First-principles data

Within LAK with a full core hole on r²SCAN geometries, the mean spectrum of 8 random O atoms in a-InGaZnO4 at a low density of 4.75 g/cm³ (pristine, quenched model 2, 1 eV broadening, energies calibrated against the measured ZnO peak) (remark: not checked against measurements; a learned potential made the glass) is found to have a maximum cross section σ_max of the sole O K-edge absorption peak of 0.94 Mb.
The reaction H* + H* → H2(g) (recombinative desorption) at an atom of a step's edge and a top atom bonded to it (C-H and Si-H) on H-covered 4H-SiC(0001) with bilayer steps (2.62 nm² cell) was studied in transition-state theory on HSE06-D3(BJ)//r²SCAN+rVV10 (remark: r2SCAN+rVV10 missed its lab check on barriers), where its decadic logarithm of the kinetic constant for passing over the barrier, k in s⁻¹, at 1100 °C equals 1.2, its decadic logarithm of the kinetic constant for passing over the barrier, k in s⁻¹, at 1350 °C equals 3.1 and its decadic logarithm of the kinetic constant for passing over the barrier, k in s⁻¹, at 1600 °C equals 4.5.